Simulation summary

La5CoBi2 (space group Pbam) was studied in r²SCAN+rVV10, where its resistivity–mean free path product along the worst axis equals 79.4 ×10⁻¹⁶ Ω m².

Within r²SCAN+U, Ag3Ni3TeO8 (space group C2/m) is found to have a main component V_zz of the EFG tensor at Te of -14.5 ×10²¹ V/m² and an EFG asymmetry parameter η at the Te site of 0.21.